PBEsol gives orthorhombic Mg₃Te₂Se (space group Immm, orthorhombic) a theoretical band gap of 0.47 eV.